Computed values

cubic Co1 Ir1 Si1 Ti1 in F4̄3m; PBEsol+DMFT (remark: not the ground state); largest lasting moment of a d shell in the paramagnet 1.345 μB; largest instantaneous moment of a d shell 1.686 μB
In3PSb2 in Cm, (010) surface, 20.1 Å film; PBEsol; ionization energy 4.55 eV